Q: What does r2SCAN+rVV10 give for the reaction Si-O + NH3 → Si-NH2 + H-O of one molecule with one Si-O bond in fluorine-doped silicate glass (SiOF) with 7 at% F (Si₃₆F₈O₆₈ supercell) (single site selected for low E_TS, d(Si–O) = 1.61 Å, θ(Si–O–Si) = 135°, attacked Si bonded to 1 F + 3 O, leaving O to 2 Si) (remark: this method missed its lab check on reaction energies; the glass is a bond-switching model)?
A: The free energy of reaction (each gas at 1 bar, 25 °C) is 0.64 eV, the free energy of reaction (each gas at 1 bar, 400 °C) is 1.21 eV and the free energy of reaction (each gas at 1 bar, 900 °C) is 1.91 eV.

Task: estimate the rev-vdW-DF2//r2SCAN+rVV10 result for (2,4-dimethylpentadienyl)(ethylcyclopentadienyl)ruthenium adsorbed on a full inhibitor layer of bis(dimethylamino)dimethylsilane (bound by SiMe2(NMe2)2 → SiC6H17N2* + ½ H2; 1.9 per nm²) on bare ruthenium(0001) (surface cell area 1.57 nm²) (remark: not checked against measurements).
Answer: molecular adsorption energy (negative if bound) -0.68 eV

Q: What does r2SCAN meta-GGA give for an In atom (with a share of the trapped electrons; neighbours O at 2.15, 2.23, 2.31, 2.31 and 2.34 Å; nearest metal In at 2.81 Å; 2.98 Å from the defect) at interstitial H (charge -1; as a hydroxyl; nearest metals Zn at 2.2 Å, Zn at 2.3 Å, Ga at 2.4 Å, In at 2.7 Å and In at 3.0 Å) in am-InGaZnO₄ (remark: such values missed their lab check, which had only other elements; a learned potential made the glass; it may ionize in a larger cell; metals trap two of the electrons, and in HSE06 such forms are almost never as stable as charge +1; includes a lasting rearrangement of the glass)?
A: The quadrupole coupling C_Q of ¹¹⁵In is -306 MHz and the field-gradient asymmetry η is 0.33.

Task: estimate the HSE06-D3(BJ)//r2SCAN+rVV10 result for the reaction Sn(CH3)* + F* + CH4(g) → Sn(CH3)2* + HF(g) at a top Sn atom (originally bonded to 5 O and 1 F) on fluorinated rutile SnO2(110), with 9.3 F per nm² (1.29 nm² cell) (remark: not checked against measurements; a state may be metastable; sensitive to the slab's thickness).
Answer: reaction energy of the ligand's uptake 3.31 eV

Q: What does r2SCAN on HSE06 geometries give for an aluminum-site vacancy in theta-aluminium oxide (charge -2, spin 1/2, on the Al site with 4 O at a mean 1.77 Å, about Cs symmetry, nucleus: Al with 4 O at 1.75 to 1.77 Å, 4.31 Å from the atom with the most spin, mean of 2 alike)?
A: The net spin on the atom (in its Voronoi cell) is 0.001 electrons.

Q: What does HSE06-D3(BJ)//r2SCAN+rVV10 give for the reaction Bi (adatom) + Sb (top layer) → Bi (top layer) + Sb (adatom) (an adatom's exchange into the top layer) on clean GaSb(110) (1.58 nm² cell) (remark: not checked against measurements)?
A: The activation barrier is 0.92 eV and the reverse barrier is 0.66 eV.

Q: What does r2SCAN+rVV10 give for polar orthorhombic (Pca21) ZrO2 with Y on 6.25% of the cation sites and compensating vacancies on 1.56% of the O sites ((001) film at -3% biaxial strain, one quasi-random Zr30Y2O63 cell) (remark: not checked against measurements)?
A: The theoretical band gap (counting any defect levels) is 3.73 eV.

Q: What does scalar-relativistic CCSD(T) give for a single gas-phase pair of neutral Mg and Sn atoms (lowest state found, referenced to the free atoms) (remark: not checked against measurements)?
A: The interaction energy (2 Å apart) is 2.108 eV, the interaction energy (2.2 Å apart) is 0.460 eV and the interaction energy (2.4 Å apart) is -0.337 eV.